Calculated properties

In₃Ga₂PAs₄ (Cm) was studied in SevenNet-l3i5 (machine-learned potential), where its ΔHf equals -0.28 eV atom⁻¹.

A (100)-oriented surface of SrCoSi (P4/nmm) (slab thickness = 7.7 Å) was studied in HSEsol, where its calculated band gap Eg equals 0.00 eV.